| formula | system | functional | remark | result |
|---|---|---|---|---|
| Σ39 (752)[-111] symmetric tilt grain boundary in bcc Mo | - | RPBE | not checked against measurements | work of separation 3.74 J/m² |
| Σ5 (430)/(100)[001] asymmetric tilt boundary in an fcc Ag bicrystal | - | RPBE | not checked against measurements; the cut leaves faces that lie above the crystal's plain ones | work of separation 0.96 J/m² |
| metal-to-metal interface of fcc Ir(111) with an interfacial F dose of 6.9 × 10¹⁴ at/cm² | from bottom to top, no twist between close-packed directions, aligned leads | PBEsol | the same calculation in r2SCAN missed its lab check; an idealized interface; a lower structure may exist | work of separation (at the weakest cut) 2.58 J/m² |
| the D023 Al3Zr(114) / 2.6 O atoms per nm² / D023 Al3Zr(114) junction | listed from the bottom up, close-packed rows parallel, the two leads aligned | RPBE | the same calculation in r2SCAN missed its lab check; an idealized interface | work of separation (at the weakest cut) 1.95 J/m² |
| symmetric Σ17 (223) tilt boundary about [1-10] in rock-salt-structured TiC | - | r²SCAN | not checked against measurements; a lower structure may exist | work of separation 5.25 J/m² |
| asymmetric Σ3 (22-1)/(001) [1-10] tilt boundary in diamond-cubic germanium | - | r²SCAN | not checked against measurements; may not be converged | work of separation 1.80 J/m² |
| Σ21 (541)[-111] symmetric tilt grain boundary in CsCl-type RhAl | - | PBEsol | not checked against measurements | work of separation 3.06 J/m² |
| (42-63)-twin boundary in WC-prototype MoP | - | RPBE | not checked against measurements | work of separation 2.39 J/m² |
| [1-210](10-11) STGB of hcp Zr | - | RPBE | not checked against measurements | work of separation 2.84 J/m² |
| Σ = 99 (557) symmetric [1-10] tilt boundary in fcc Al | - | PBEsol | not checked against measurements | work of separation 1.67 J/m² |
| Σ3 [1-10] asymmetric tilt grain boundary with boundary planes (110) and (114) in bcc W | - | PBEsol | not checked against measurements | work of separation 5.63 J/m² |
| fcc Rh Σ11(113)[1-10] STGB | - | RPBE | not checked against measurements | work of separation 3.90 J/m² |
| junction with 6.8 S atoms per nm² sandwiched between (001)-oriented C54 TiSi2 electrodes | stack given bottom-up, no twist between close-packed rows, shortest axis a, longest axis c | r²SCAN | this method missed its lab check; an idealized interface; the parted faces rebuild; it has moments that may be an artifact; a lower structure may exist | work of separation (at the weakest cut) 1.03 J/m² |
| the Σ57 (774)[1-10] symmetric tilt grain boundary in bcc Nb | - | r²SCAN | not checked against measurements; the work of separation may be too high | work of separation 3.73 J/m² |
| Σ15 (5-12)[11-2] symmetric tilt grain boundary in fcc Au | - | RPBE | not checked against measurements | work of separation 1.01 J/m² |
| the Σ35 (513)[11-2] symmetric tilt grain boundary in rock-salt TiN | - | RPBE | not checked against measurements | work of separation 2.12 J/m² |
| the Σ3 (110) twist grain boundary in diamond-cubic Si | - | r²SCAN | not checked against measurements | work of separation 2.72 J/m² |
| the Σ35 (513)[11-2] symmetric tilt grain boundary in rock-salt TaC | - | RPBE | not checked against measurements | work of separation 3.21 J/m² |
| metal-to-metal interface of fcc Cu(001) with an interfacial C dose of 7 × 10¹⁴ at/cm² | layers listed bottom to top, close-packed directions aligned | PBEsol | the same calculation in r2SCAN missed its lab check; an idealized interface | work of separation (at the weakest cut) 2.89 J/m² |
| (22-41)[1-100] symmetric tilt grain boundary in AlB2-type TiB2 | - | RPBE | not checked against measurements | work of separation 4.89 J/m² |
| Σ3 (112)[1-10] symmetric tilt grain boundary in CsCl-type RuAl | - | PBEsol | not checked against measurements | work of separation 5.12 J/m² |
| the (411) twin boundary in C11b MoSi2 | - | r²SCAN | not checked against measurements; may not be converged; the cut leaves faces that lie above the crystal's plain ones | work of separation 3.54 J/m² |
| 3.5 F/nm² at the interface of two hcp Ru(0001) crystals | layers listed bottom to top, close-packed directions aligned | RPBE | the same calculation in r2SCAN missed its lab check; an idealized interface; the parted faces rebuild | work of separation (at the weakest cut) 2.82 J/m² |
| Σ29 (423)[11-2] symmetric tilt grain boundary in rock-salt MgO | - | PBEsol | not checked against measurements | work of separation 2.58 J/m² |
| Σ13 (431)[-111] symmetric tilt grain boundary in L12 Al3Sc | - | PBEsol | not checked against measurements | work of separation 2.29 J/m² |
| (11-1)/(-1-15)[1-10] asymmetric tilt CSL boundary (Σ = 3) in B1-phase HfN | - | r²SCAN | not checked against measurements | work of separation 2.83 J/m² |
| Σ29 (520)[001] symmetric tilt grain boundary in CsCl-type IrAl | - | PBEsol | not checked against measurements | work of separation 3.75 J/m² |
| the Σ83 (735)[11-2] symmetric tilt grain boundary in diamond-cubic C | - | r²SCAN | not checked against measurements; the cut leaves faces that lie above the crystal's plain ones | work of separation 7.68 J/m² |
| the Σ3 (44-5)/(-2-27)[1-10] asymmetric tilt grain boundary in CsCl-type NiAl | - | PBEsol | not checked against measurements | work of separation 4.31 J/m² |
| the Σ3 (110) twist grain boundary in fluorite CoSi2 | - | RPBE | not checked against measurements; may include another fault beside the boundary; a lower structure may exist | work of separation 2.46 J/m² |
| (221)[1-10] STGB in β-Sn | - | PBEsol | not checked against measurements; the work of separation may be too high; the boundary is a wide layer | work of separation 1.00 J/m² |
| [1-210](20-21) STGB of hcp Os | - | r²SCAN | not checked against measurements | work of separation 6.41 J/m² |